Task: estimate the r²SCAN result for rhombohedral MnPt3Sb8 (R-3, No. 148).
Answer: highest spin moment in any atom-centred sphere 3.51 μB

Q: What does HSE give for orthorhombic LiVPO4 (Cmcm, No. 63)?
A: The size of the largest magnetic moment inside any vanadium atomic sphere is 2.26 μB.